Computed values

Ac4CoCl5 (space group Immm) | HSE06 hybrid DFT | calculated minimum vertical gap between the valence and conduction bands: 0.51 eV
Ni(BrO4)2·6H2O (space group P-3) | HSE06 hybrid DFT | calculated minimum vertical gap between the valence and conduction bands: 5.15 eV
CdSb₂H₄F₁₆ (space group #2) | HSE06 hybrid DFT | calculated minimum vertical gap between the valence and conduction bands: 7.03 eV | calculated E_gap with SO coupling: 6.99 eV | calculated smallest direct gap including spin–orbit coupling (SOC): 7.03 eV
Rb₂Zn(CO₃)₂ (space group #12) | HSE06 hybrid DFT | calculated minimum vertical gap between the valence and conduction bands: 4.95 eV | calculated E_gap with SO coupling: 4.82 eV
ordered Ge₀.₅Si₀.₅ (space group #4) | HSE06 hybrid DFT | calculated minimum vertical gap between the valence and conduction bands: 1.12 eV | calculated E_gap with SO coupling: 0.95 eV; vs lab value: Ge0.5Si0.5 (alloy, amorphous): optical gap 1.45 eV (film, hydrogenated a-Si,Ge:H, about 50 at.% Ge, glow discharge, Tauc plot)
Cu₃VTe₂Se₂ (space group #35) | HSE06 hybrid DFT | calculated minimum vertical gap between the valence and conduction bands: 1.56 eV | calculated E_gap with SO coupling: 1.18 eV | calculated smallest direct gap including spin–orbit coupling (SOC): 1.56 eV
CsAgTcBr₆ (space group #149) | r2SCAN+rVV10 | calculated minimum vertical gap between the valence and conduction bands: 1.27 eV
DySbI6 (space group C2) | HSE06 hybrid DFT (remark: 4f levels left out) | calculated minimum vertical gap between the valence and conduction bands: 3.12 eV | calculated E_gap with SO coupling: 2.80 eV | calculated smallest direct gap including spin–orbit coupling (SOC): 2.84 eV
C₁₂H₁₄N₄ (space group #2) | HSE06 hybrid DFT | calculated minimum vertical gap between the valence and conduction bands: 3.34 eV | calculated E_gap with SO coupling: 3.20 eV
Ba₂TiO₃(TeO₃) (space group #146) | r2SCAN meta-GGA | calculated minimum vertical gap between the valence and conduction bands: 3.04 eV | calculated E_gap with SO coupling: 2.67 eV
LiCuNiF₆ (space group #102) | HSE06 hybrid DFT | calculated minimum vertical gap between the valence and conduction bands: 2.63 eV
Rh2O3 (space group Pbcn) | HSE06 hybrid DFT | calculated minimum vertical gap between the valence and conduction bands: 2.54 eV | calculated E_gap with SO coupling: 2.55 eV; vs lab value: Rh2O3 (I, R-3c): band gap 1.4 eV; Rh2O3 (III, Pbca): band gap 1.2 eV
KSbO(OH)₄ (space group #2) | HSE06 hybrid DFT | calculated minimum vertical gap between the valence and conduction bands: 5.30 eV | calculated E_gap with SO coupling: 5.28 eV | calculated smallest direct gap including spin–orbit coupling (SOC): 5.31 eV
CoSe (space group #59) | HSE06 hybrid DFT | calculated minimum vertical gap between the valence and conduction bands: 0.92 eV
KCaNpCl6 (space group P-31c) | HSE06 hybrid DFT | calculated minimum vertical gap between the valence and conduction bands: 3.86 eV
C₈H₂₀Cl₄O₆Tc (space group #43) | HSE06 hybrid DFT | calculated minimum vertical gap between the valence and conduction bands: 3.63 eV